Q: What does r2SCAN meta-GGA give for AcCmN₂ (R3̄m)?
A: The dNN(Cm–N) is 2.58 Å and the NN Ac–N separation is 2.71 Å.

Q: What does r2SCAN meta-GGA give for BaPdWO₆ (P312)?
A: The CBM effective mass is 3.00 mₑ.

Task: estimate the r2SCAN+U result for Cs₃FeO₄ (Imm2).
Answer: NN Fe–O separation 1.70 Å and NN Cs–O separation 2.74 Å

Q: What does r2SCAN meta-GGA give for Ni₅Ga (Cmmm)?
A: The unscreened plasma frequency is 4.80 eV, the r.m.s. Fermi speed is 3.70 ×10⁵ m/s, the ρ·λ is 10.0 ×10⁻¹⁶ Ω m², the lowest free-carrier plasma energy is 4.53 eV, the largest principal value of ωp is 5.11 eV and the ρ × λ (best axis) is 9.10 ×10⁻¹⁶ Ω m².

Q: What does r2SCAN meta-GGA give for Dy₅Au₂Sb (I4/mcm)?
A: The DOS at the Fermi level (SOC included) is 0.79 per eV per atom.

Task: estimate the r2SCAN meta-GGA result for MnRuIrAl (F4̄3m).
Answer: electron occupation of the 3d subshell per manganese atom 5.5, normalized first moment of the occupied Mn 3d projected density of states about EF -2.91 eV, electron occupation of the 4d subshell per ruthenium atom 7.5, normalized first moment of the occupied Ru 4d projected density of states about EF -2.58 eV, electron occupation of the 5d subshell per iridium atom 8.1 and normalized first moment of the occupied Ir 5d projected density of states about EF -3.35 eV

Task: estimate the r2SCAN meta-GGA result for NaLi₂BP₂O₈ (P1̄).
Answer: effective electron mass at 21° to the c direction 0.56 mₑ, electron mass 5° off the a-axis 0.58 mₑ and electron effective mass at 13° from the normal to the ac plane 0.60 mₑ

Task: estimate the r2SCAN meta-GGA result for Mg₂Pd₃Sb (P3̄m1).
Answer: NN Mg–Pd separation 2.73 Å and NN Pd–Sb separation 2.77 Å

Task: estimate the r2SCAN meta-GGA result for Sr₃PdPt₈ (R3̄m).
Answer: average imaginary part of the interband relative permittivity (800–2500 nm) 38

Task: estimate the r2SCAN meta-GGA result for La2MgSn8 (P4/mmm).
Answer: L* (CIELAB colour) 88, CIELAB a* 1, b* value 4 and CIE 1976 a,b chroma 4

Q: What does r2SCAN+rVV10 give for K₂HfSnTe₄ (P2/m)?
A: The principal EFG component Vzz at the Hf site is -14.5 ×10²¹ V/m², the Hf quadrupolar asymmetry parameter ηQ is 0.06, the magnitude of the Hf quadrupole coupling constant is 1180 MHz, the max. NQR freq. (Hf) is 253 MHz, the principal EFG component Vzz at the Sn site is 2.09 ×10²¹ V/m² and the Sn quadrupolar asymmetry parameter ηQ is 0.21.

Task: estimate the r2SCAN meta-GGA result for MnFe3Ir12 (P4/mmm).
Answer: average Bader volume of Mn 8.9 Å^3, average Bader volume of Fe 9.0 Å^3 and average Bader volume of Ir 15.4 Å^3

Q: What does r2SCAN meta-GGA give for La₃Cu₂Ge₄ (C2/m)?
A: The NN Cu–Ge separation is 2.38 Å, the NN La–Cu separation is 3.17 Å and the NN La–Ge separation is 3.22 Å.

Task: estimate the r2SCAN meta-GGA result for CsC₄O₂N₂H₃S (C2/m).
Answer: energy above the convex hull 74 meV atom⁻¹, cohesive energy (E_coh) 4.93 eV/atom and ρ_calc 2.50 g cm⁻³

Q: What does r2SCAN meta-GGA give for BaP₂TeO₈ (R32)?
A: The average Bader volume of Ba is 24.4 Å^3, the average Bader volume of P is 2.8 Å^3, the average Bader volume of Te is 14.2 Å^3 and the average Bader volume of O is 15.2 Å^3.

Q: What does r2SCAN meta-GGA give for Ni5CuIn2 (Pbam)?
A: The density of states at the Fermi energy is 0.63 per eV per atom.

Q: What does r2SCAN+U give for MgTi₂Si₄O₁₂ (P1)?
A: The CBM effective mass is 29.00 mₑ.

Q: What does r2SCAN meta-GGA give for Sr₂Zn₅Al (Cmcm)?
A: The closest Zn–Zn contact distance is 2.58 Å, the NN Zn–Al separation is 2.62 Å and the NN Sr–Zn separation is 3.20 Å.

Task: estimate the r2SCAN meta-GGA result for YZn11Al (C2/m).
Answer: intensity reflection coefficient at 450 nm 73 %, intensity reflection coefficient at 550 nm 70 %, intensity reflection coefficient at 633 nm 67 % and intensity reflection coefficient at 650 nm 67 %

Task: estimate the r2SCAN+rVV10 result for Sr₃La₂YTe₆ (C2/m).
Answer: density of states at the Fermi energy 0.45 per eV per atom

Q: What does r2SCAN meta-GGA give for SrPd3AgAu (P-6m2)?
A: The ρλ along the worst axis is 21.0 ×10⁻¹⁶ Ω m².

Task: estimate the r2SCAN meta-GGA result for La2Rh4AlGe3 (P-4m2).
Answer: average imaginary part of the interband relative permittivity (800–2500 nm) 38

Q: What does HSE06 hybrid DFT give for Gd(SeO₃)Br (Pnma)?
A: The calculated smallest valence-to-conduction band separation at the same k-point is 5.58 eV.

Q: What does r2SCAN+U give for Sr₄NiSb₃O₁₂ (Im3̄m)?
A: The Ni spin moment magnitude (with SOC) is 1.68 μB and the net spin magnetic moment including spin–orbit interaction is 1.59 μB per formula unit.

Q: What does r2SCAN meta-GGA give for Pd₆GaAl₅ (Immm)?
A: The cell volume per atom is 14.2 Å^3/atom.

Task: estimate the r2SCAN meta-GGA result for Ni₈GaAs₂ (Immm).
Answer: width of the energy range where the principal components of Re ε differ in sign 0.00 eV and average imaginary part of the interband relative permittivity (800–2500 nm) 51

Task: estimate the r2SCAN meta-GGA result for YAgSe₂ (P3̄m1).
Answer: cell volume per atom 24.1 Å^3/atom

Task: estimate the r2SCAN meta-GGA result for V₃Mo₇ (C2/m).
Answer: interband imaginary permittivity ε″ at 0.5 eV 54, interband imaginary permittivity ε″ at 0.75 eV 38, interband imaginary permittivity ε″ at 1 eV 40, interband imaginary permittivity ε″ at 1.25 eV 39, interband imaginary permittivity ε″ at 1.5 eV 35 and interband imaginary permittivity ε″ at 2 eV 28

Task: estimate the r2SCAN+rVV10 result for La3SnN (P63/mmc).
Answer: NN La–N separation 2.53 Å and NN La–Sn separation 3.56 Å

Q: What does r2SCAN meta-GGA give for MgPdPtSn (F4̄3m)?
A: The formation energy is -0.68 eV/atom.

Task: estimate the r2SCAN+U result for AgMn₆(P₃O₁₀)(P₂O₇)₂ (P2₁/m).
Answer: average Bader charge of Ag 0.77 e, average Bader charge of Mn 1.62 e, average Bader charge of P 3.88 e and average Bader charge of O -1.57 e

Task: estimate the r2SCAN meta-GGA result for Y5Cu4In (P4/mmm).
Answer: interband imaginary permittivity ε″ at 0.5 eV 61, interband imaginary permittivity ε″ at 0.75 eV 40, interband imaginary permittivity ε″ at 1 eV 21, interband imaginary permittivity ε″ at 1.25 eV 15, interband imaginary permittivity ε″ at 1.5 eV 12 and interband imaginary permittivity ε″ at 2 eV 11